Simulation summary

| formula | symmetry | case | method | remark | total net spin on arsenic atoms [electrons] | total net spin on oxygen atoms [electrons] | total net spin on phosphorus atoms [electrons] | total net spin on silicon atoms [electrons] |
|---|---|---|---|---|---|---|---|---|
| alpha-quartz SiO2 | P3221 | As on Si's site next to P on Si's site, charge -1, spin 1/2, about C1 symmetry | DD-PBE0 on HSE06 geometries | this charge is never the stable one | 0.70 | 0.28 | 0.00 | 0.02 |